ωB97X-D3(BJ) predicts that the transition state of the gas-phase protolysis IrH(PF3)4 + HCl → IrCl(PF3)4 + H2 (singlet path) has a distance between the Ir and H atoms of the bond being broken of 1.72 Å, a Mayer bond order (MBO) of the Ir–H bond being broken of 0.45, a distance between the H and Cl atoms of the bond being broken of 1.74 Å, a Mayer bond order (MBO) of the H–Cl bond being broken of 0.32, a forming Ir–Cl bond length of 2.56 Å and a forming-bond Ir-Cl Mayer BO of 0.43.